Computed values

Na4Cd2S2TeSe (Cm) | r²SCAN | one-third of the trace of the high-frequency dielectric tensor: 5.105 | orientationally averaged refractive index in the long-wavelength limit: 2.260
AgTlGeSe4 (I-4), at the lattice parameters of AgInGeSe4 | r²SCAN (remark: doubtful) | one-third of the trace of the high-frequency dielectric tensor: 9.792 | orientationally averaged refractive index in the long-wavelength limit: 3.129